Q: What does r2SCAN give for MnSn<sub>4</sub>Te<sub>5</sub>(110) (No. 79) (20.7 Å thick) (remark: not the ground state)?
A: The average nearest-neighbour interatomic distance is 2.936 angstrom, the z<sub>max</sub> − z<sub>min</sub> of the slab's atomic positions is 19.06 angstrom and the minimum atomic pair distance r<sub>min</sub> is 2.776 angstrom.

Q: What does MACE-MPA-0 (machine-learned potential) give for Ir<sub>5</sub>W<sub>4</sub>Zn(110) (No. 123) (7.8 Å thick)?
A: The surface energy per unit area is 2.87 J m-2.

Q: What does SG4 give for CsO<sub>4</sub>Rb<sub>2</sub>Tc (No. 121)?
A: The C44 is 8.14 GPa, the highest phonon frequency at q = 0 for the cell used in the calculation is 781.0 cm-1, the ν<sub>VRH</sub> is 0.340, the polycrystalline longitudinal sound velocity is 3.009 km s⁻¹, the shear sound speed (polycrystalline) is 1.482 km s⁻¹ and the Debye temperature Θ<sub>D</sub> from the average sound velocity is 177.7 K.

Q: What does r2SCAN+rVV10 give for the Mn<sub>Ta</sub> defect in AlNb<sub>2</sub>Ta (No. 123) (on 1 of 8 sublattice sites)?
A: The energy of substitution is 1.16 eV.

Q: What does BEEF-vdW give for AuInLa (No. 62)?
A: The density of states N(E) averaged over approximately E<sub>F</sub> ± 0.4 eV is 0.781 states/eV per atom.

Task: estimate the LDA result for the In<sub>W</sub> defect in tetragonal tungsten(VI) oxide (No. 130) (on 1 of 8 sublattice sites) (remark: doubtful: a missing or small moment may come from starting with too little spin, or none).
Answer: theoretical largest energy gap near the Fermi level 0.540 eV
In the lab, undoped WO3 (P21/c) shows a band gap of 2.72 eV.

Q: What does HSE06 give for the (100) surface of Au3Ag5 (I-4m2) (10.2 Å film)?
A: The density of states N(E) averaged over approximately E<sub>F</sub> ± 0.2 eV is 0.224 states/eV per atom.

Q: What does r2SCAN+rVV10 give for GaPdRhZn(110) (No. 99) (12.9 Å thick)?
A: The surface energy per unit area is 1.66 J m-2.

Task: estimate the OFR2 result for the Nb<sub>Mo</sub> defect (site 2 of 2) in Mo<sub>2</sub>S<sub>8</sub>TaV (No. 25) (on 1 of 4 sublattice sites).
Answer: density of states N(E) averaged over approximately E<sub>F</sub> ± 0.4 eV 0.543 states/eV per atom

Task: estimate the rVV10 result for the Cd<sub>Bi</sub> defect (site 2 of 3) in nevskite (bismuth monoselenide) (No. 164) (on 1 of 18 sublattice sites) (remark: doubtful).
Answer: energy of substitution -0.11 eV

Q: What does vdW-DF give for InZr<sub>5</sub>(100) (No. 65) (8.8 Å thick)?
A: The vacuum work function is 3.27 eV.

Q: What does WC give for Sn substituting for In in Au2Zn2In (I4/mmm) (1 in 5)?
A: The density of states N(E) averaged over approximately E<sub>F</sub> ± 0.4 eV is 0.304 states/eV per atom.

Task: estimate the SevenNet-0 (machine-learned potential) result for MgMn<sub>5</sub>Se<sub>6</sub> (No. 189).
Answer: volume per atom 24.1 Å³/atom

Task: estimate the rSCAN result for Mg4Zr3TiO12 (P-1).
Answer: theoretical E<sub>gap</sub> 3.26 eV

Q: What does PBEsol give for a neutral Br vacancy (20-fold site) in AgBi3O4Br2 (Amm2) (30-atom cell, from the pure elements)?
A: The formation energy E<sub>f</sub> is 2.93 eV.

Q: What does PBEsol give for the (11-20) surface of dhcp FeH (P63/mmc) (5.2 Å film)?
A: The surface energy per unit area is 2.30 J m-2.